Calculated properties

* freestanding Hf$_{0.5}$Zr$_{0.5}$O$_2$ membrane with (010) faces and 2 cation layers, derived from the antipolar orthorhombic Pbca polymorph, pristine surface, alternating planes of hafnium and zirconium, indexed using lattice parameters 10.0, 5.2 and 5.1 Å: one-shot HSE06 on r²SCAN+rVV10 orbitals and geometries (remark: not checked against measurements) bulk energy of the parent phase with respect to monoclinic P21/c bulk 54.8 meV per cation
* amorphous SiO$_2$ with 4.1 OH/nm², reaction O-[C4H12NSi]* + Ru(acac)3 → O-Ru(acac)2* + [C4H12NSi]acac (Ru(acac)3 = tris(acetylacetonato)ruthenium) at a full inhibitor layer of bis(dimethylamino)dimethylsilane (bound by SiMe2(NMe2)2 + H* → SiC4H12N* + C2H7N; 2.1 per nm²), 1.45 nm² surface unit cell: r²SCAN+rVV10 (remark: one patch of a glass that a learned potential made; the slab has a lower form) TS Si···O distance, shorter reacting contact 1.82 Å, larger reactive Si-O separation at the transition state 2.09 Å, shortest of the 3 reacting Ru–O distances at the transition state 2.01 Å, longest of the 3 reacting Ru–O distances at the transition state 3.54 Å
* Si2CN4 (Aea2), O on N's site, on the 8b site with 1 C neighbours at a mean 1.21 Å: r²SCAN with HSE06 band edges (remark: the host's gap may be too narrow; this method missed its lab check) (0/+) CTL above the VBM 2.69 eV, (0/+) CTL below the CBM 3.08 eV, (−/0) CTL above the VBM 3.40 eV, (−/0) CTL below the CBM 2.37 eV
* gas-phase dissociative ionization e⁻ + SnCl3(OMe) → SnCl2(OMe)⁺ + Cl + 2 e⁻: B2GP-PLYP-D3(BJ)//ωB97X-D3(BJ) (remark: not checked against measurements) thermochemical threshold E$_{th}$(0 K) 11.82 eV
* 2H-MoSe2 (P63/mmc), interstitial Na: r²SCAN+rVV10 Q$_{Bader}$(Na), q = +1 0.83 e
* amorphous InZnO_x (In/Zn = 2/1), O atom (bonded to 3 In and 1 Zn; 3.02 Å from the defect) at an O vacancy (charge +2; the missing O was bonded to 3 In and 1 Zn; nearest metals Zn at 1.9 Å, In at 2.1 Å, In at 2.4 Å, In at 2.9 Å and In at 3.3 Å): LAK on r²SCAN geometries (remark: such values missed their lab check; a learned potential made the glass; includes a lasting rearrangement of the glass; the sign means little, as η is near 1) C_Q (e²qQ/h) of ¹⁷O 2.62 MHz
* the gas-phase reaction PEt3 + NH3 → PEt2(NH2) + C2H6: ωB97M-V//PBE0-D3(BJ) (remark: not checked against measurements) enthalpy of reaction at 298 K -21.7 kJ/mol, Gibbs free energy of reaction at 298 K and 1 bar -25 kJ/mol, Gibbs free energy of reaction at 500 K and 1 bar -29 kJ/mol, Gibbs free energy of reaction at 700 K and 1 bar -32 kJ/mol
* cubic trimolybdenum silicide (Pm$\bar{3}$n, No. 223), substitutional B (B_Mo) in the off-centre configuration: LAK + defect scattering theory (remark: not checked against measurements; another form has nearly the same energy) residual resistivity per atomic percent in the dilute limit 15.7 μΩ cm per at.%
* amorphous indium gallium zinc oxide with an atomic ratio of In:Ga:Zn = 2:2:1, In atom (bonded to 6 O; 3.65 Å from the defect) at interstitial H (charge -1; as a hydroxyl; nearest metals In at 2.6 Å, In at 2.6 Å, In at 2.7 Å, Ga at 2.8 Å and In at 2.8 Å): HSE06 on r²SCAN geometries (remark: such values missed their lab check, which had only other elements; a learned potential made the glass; it may ionize in a larger cell; metals trap two of the electrons, and in HSE06 such forms are almost never as stable as charge +1) nuclear quadrupole interaction constant C_Q(¹¹⁵In) 219 MHz
* 3R-MoS2 (R3m), Zn on Mo's site: r²SCAN+rVV10 Q$_{Bader}$(Zn), q = 0 0.97 e, Q$_{Bader}$(Zn), q = -1 0.97 e, Q$_{Bader}$(Zn), q = -2 0.97 e
* orthorhombic dinickel silicide (Pnma, No. 62), antisite nickel on the silicon sublattice (Ni$_{\mathrm{Si}}$): RPBE + dilute-defect thermodynamics (remark: not checked against measurements) apparent defect formation energy at 300 °C, stoichiometric composition 0.81 eV, Arrhenius formation energy at 300 °C in Ni-rich material (0.2 at.% excess Ni) 0.00 eV, Arrhenius formation energy at 300 °C in Si-rich material (0.2 at.% excess Si) 3.19 eV
* gas-phase reaction AuMe3(PF3) → AuMe3 + PF3: a collision-limit estimate on ωB97M-V//PBE0-D3(BJ) (remark: not checked against measurements) log10 of the upper limit to the high-pressure-limit rate constant (s⁻¹) at 200 °C 6.4, log10 of the upper limit to the high-pressure-limit rate constant (s⁻¹) at 300 °C 8.5, log10 of the upper limit to the high-pressure-limit rate constant (s⁻¹) at 400 °C 9.9
* Sb on Sn's site in free-standing monolayer SnS (puckered): hybrid DFT (HSE06) (remark: such sites, shapes and spins missed their lab check) net spin polarization N_↑ − N_↓ in the +1 charge state 0.0 Bohr magnetons, nearest-neighbour Sb–S distance in charge state +1 2.42 Å, atomic charge of Sb by Bader partitioning, total charge +1 1.27 e, net spin polarization N_↑ − N_↓ in the 0 charge state 1 Bohr magnetons, nearest-neighbour Sb–S distance in charge state 0 2.43 Å, atomic charge of Sb by Bader partitioning, total charge 0 0.90 e
* reconstructed, initially bare β-Ga$_2$O$_3$(010) surface with 0.7 HF/nm² adsorbed, surface unit cell of 1.37 nm²: r²SCAN+rVV10 (remark: a rebuilt layer, which a real surface needn't reach) HOMO level of the slab's upper half relative to vacuum -7.29 eV, E$_{LUMO}$ − E$_{vac}$ for the upper half of the slab -4.47 eV
* melt-quenched amorphous InGaZnO$_4$ (quench rate 270 K/ps), O atom (of a hydroxyl; neighbours In at 2.14 Å (which has 6 O), In at 2.45 Å (6 O); H at 0.970 Å; 0.97 Å from the defect) at interstitial H (charge -1; as a hydroxyl; nearest metals Zn at 2.5 Å, In at 2.7 Å, Ga at 2.9 Å, In at 3.0 Å and In at 3.0 Å): LAK ΔSCF on r²SCAN geometries (remark: a learned potential made the glass; it may ionize in a larger cell; metals trap two of the electrons, and in HSE06 such forms are almost never as stable as charge +1; without the cell's charged background, about 0.2 eV higher per unit of positive charge) O 1s binding energy relative to the average for oxygen in the defect-free film 0.64 eV
* defect complex of an oxygen vacancy and an added hydrogen atom near the a-HfO$_2$/a-In$_2$O$_3$ heterointerface, at a depth of 0.6 Å in amorphous In$_2$O$_3$ from interface 1: HISS (remark: one site in one model; the passivant doesn't stay bonded at the defect; not checked against measurements) energy gain on capture of a free H atom (positive if bound) without change of the charge state +1 4.28 eV
* wurtzite beryllium oxide (P6$_3$mc, No. 186), vacancy-hydrogen pair (V$_{\mathrm{O}}$–H$_{\mathrm{i}}$), charge-state-specific ground-state geometry: DD-r²SCAN (remark: not checked against measurements) (3−/−) CTL above the VBM 9.83 eV, pressure coefficient of ε(-1/-3) − E$_V$ 38 meV/GPa, pressure coefficient of the (-1/-3) transition level relative to the conduction band, as depth below the CBM 13 meV/GPa
* clean (110) surface of tungsten, reaction HfCp(NMe2)3 → C11H22HfN3* + H* (by C-H scission; HfCp(NMe2)3 = (cyclopentadienyl)tris(dimethylamido)hafnium) at a full inhibitor layer of isopropanol (bound by iPrOH → C3H7O* + ½ H2; 4.0 per nm²), A = 1.48 nm², P = 10 Pa: transition-state theory on rev-vdW-DF2//r²SCAN+rVV10 (remark: not checked against measurements; the top may be a constrained point on the way into the layer; with estimated vibrations) k$_B$ T² d ln k/dT for the reaction from the adsorbed state at 250 °C 1.85 eV, base-10 logarithm of the unimolecular rate constant from the adsorbed state in s⁻¹ at 250 °C -9.7, common logarithm of the rate coefficient for the reverse process (per second) at 250 °C 8.0, log10 of the probability of reaction per gas-surface collision at 250 °C -23.5
* bare Ru(0001), F atom (bonded to C, and to Ru of the surface) of intact adsorbed CF2, coverage 0.99 per nm²: r²SCAN ΔSCF on r²SCAN+rVV10 geometries (remark: its lab check passed, but had no case like this) F 1s XPS peak position on a Fermi-referenced binding-energy scale calibrated with one measured line 685.09 eV
* reaction Ir(MeCp)(cod)* → Ir(cyclo[CCH2CH2CHCHCH2CH2CH])(MeCp)* + H* on Ir(111) precovered with 0.6 (MeCp) per nm², 1.61 nm² cell, cod: 1,5-cyclooctadiene: harmonic transition-state theory on RPBE//rev-vdW-DF2 (remark: any barrier to entering the layer is left out; may be too fast, as any rise to the separated fragments isn't counted) common logarithm of the reaction probability per surface collision from the gas phase at 300 °C, layer blocking not included -26.4
* *Ni(CH$_2$CHCH$_2$)$_2$ + *O → *Ni(CH$_2$CHCH$_2$)(CH$_2$CHCH) + *OH on Ni(111): RPBE//rev-vdW-DF2 ΔE‡ from the separately adsorbed reactants 1.10 eV
* gaseous AlCl2(Me-amd), name: dichloro(N,N'-dimethylacetamidinato)aluminium: ωB97M-V without VV10//ωB97X-D3(BJ) (remark: not checked against measurements) mean static electronic polarisability 16.9 Å³
* protolytic cleavage of a ligand from WF$_6$ by HN(CH$_3$)$_2$ yielding W(N(CH$_3$)$_2$)F$_5$ and HF in the gas phase: ωB97M-V//ωB97X-D3(BJ) (remark: this method missed its lab check on activation energies) activation enthalpy ΔH‡ at 298 K for the singlet pathway from isolated reactants 83.3 kJ/mol
* the gas-phase reaction GeMe(OMe)3 → Ge(OMe)3 + Me: PBE0-D3(BJ) interatomic distance from germanium to the carbon atom of the leaving ligand in the reactant 1.914 Å, overall Wiberg-Mayer bond order between the leaving ligand and the rest of the complex 0.90, relaxed stretching force constant of the bond being broken 289 N/m, Bader fragment charge of the leaving ligand before dissociation -0.31 e, ΔE$_{elec}$ for dissociation into unrelaxed fragments 390 kJ/mol
* monoclinic hafnium oxide (P2$_1$/c, No. 14), hafnium self-interstitial (Hf$_{\mathrm{i}}$), charge +3, spin 1/2, about C1 symmetry, nucleus: Hf with 7 O at 2.00 to 2.33 Å and 1 Hf at 2.56 Å, 2.56 Å from the atom with the most spin: hybrid DFT (HSE06) net spin within the atom's Voronoi cell 0.306 electrons, PAW-sphere s spin population of the atom 0.003 electrons, local p-channel spin population (PAW-sphere projection) 0.007 electrons, d-orbital spin population in the atom's PAW sphere 0.288 electrons
* aqueous cleavage of the Zn-O bond of Zn(OH)(H2O)2-OGa(OH)2(H2O) (a cluster model of an oxide of In, Ga, Zn or Sn, such as IGZO or ITO) by HF with H3O⁺, 3 additional explicit water molecules, 1 M preassociated etchant, incoming ligand binds to the metal first: PBE0-D3(BJ)/SMD//B3LYP-D4 (remark: this method missed its lab check; includes the metal's uptake of water; the metal may hold too few waters; forms with a further bridge, which can be much lower, were left out) ΔG(separated reactants → reactant complex) at 25 °C -67.4 kJ/mol, activation free energy from the separated reactants to the first transition state (Zn–F bond formation) at 25 °C -44.5 kJ/mol, relative Gibbs energy ΔG of the intermediate (bond uncleaved, incoming non-water group bound to the metal, 25 °C, separated reactants as zero) -65.3 kJ/mol, Gibbs energy of the Zn–O cleavage transition state (TS2) at 25 °C measured from the reactants at infinite separation -49.9 kJ/mol, G(product complex) − G(separated reactants) at 25 °C -63.3 kJ/mol
* CH$_2$(ads) → CH(ads) + H(ads) on the Mo(110) surface: rev-vdW-DF2 length of the breaking C-H bond in the transition state 1.51 Å, modulus of the imaginary harmonic frequency of the transition structure on a rigid slab 917 cm-1, net QTAIM charge on the adsorbate in the transition state -1.00 e, ZPE correction to the forward barrier -0.07 eV
* PdSbSe (P213), r2SCAN structure: PBEsol + Boltzmann transport with a constant mean free path (remark: not checked against measurements) [ρ(B) − ρ(0)]/ρ(0) (orbital, B ⊥ J, mean of three axes, Bλ = 100 T nm) 1.8 %, [ρ(B) − ρ(0)]/ρ(0) (orbital, B ⊥ J, mean of three axes, Bλ = 1000 T nm) 59 %, orbital LMR at B × MFP = 100 T nm (mean of three axes) 0.84 %, orbital LMR at B × MFP = 1000 T nm (mean of three axes) 24 %
* OH-terminated MgO(111) with a bridging OH density of 13.1 nm⁻², F atom (bonded to 3 Mg of the surface; accepting an H bond from O) of reacted HF (split into F (on Mg) and H2O (with OH from the slab, with no bond to the surface)), adsorbate coverage of 1.09 per nm²: PBEsol ΔSCF on r²SCAN+rVV10 geometries (remark: its lab check passed, but had no case like this; other products may be lower) F 1s core-level binding energy (CLBE, from the surface's pre-adsorption vacuum level, aligned to one measured peak) 688.17 eV
* the reaction CHOH* → CH* + OH* on Si-terminated C49-TiSi2(021) (axes a < c < b): RPBE//rev-vdW-DF2 intrinsic activation energy of the surface step, from the adsorbed reactant 0.63 eV
* AlN in the flat-layer P6_3/mmc-type hexagonal structure (planarity imposed), 45.8% of cation sites occupied by Sc, 0 GPa, Al$_{26}$Sc$_{22}$N$_{48}$ quasirandom supercell, single configuration: r²SCAN+rVV10 lattice parameter a 3.482 Å, lattice parameter c 4.327 Å
* gas-phase reaction TiCp2Cl2 → TiCp2Cl + Cl: CCSD(T)//PBE0-D3(BJ) reaction enthalpy for bond cleavage at 298 K 318.1 kJ/mol